PBEsol ΔSCF on r²SCAN+rVV10 geometries gives a surface Ti atom (bonded to 5 N, and to N of the adsorbate; 0.1 Å below the adsorbate-free surface's top heavy atom; one of 2 alike) beside the adsorbed product of the step Zr(NEtMe)4 → Zr(NEtMe)3* + NEtMe* on clean TiN(100) surface (θ = 0.86 nm⁻²) (remark: its lab check passed, but had no case like this; the product may have lower forms) a binding energy offset of the titanium 2p3/2 photoemission peak from the substrate's own peak of -0.07 eV.
HSE06 ΔSCF on r²SCAN+rVV10 geometries predicts that a surface Ti atom (bonded to 6 O; 1.5 Å below the adsorbate-free surface's top heavy atom; one of 2 alike) beside intact adsorbed HfBr4 on hydroxylated anatase TiO2(001) at a terminal OH coverage of 4.7 nm⁻² (θ = 0.78 nm⁻²) (remark: its lab check passed, but had no case like this; the real surface's full reconstruction is left out; less sure, as electrons probably drifted into a level that the hole pulls down; less sure for a transition metal in a compound) has a binding energy offset of the titanium 2p3/2 photoemission peak from the substrate's own peak of -0.40 eV.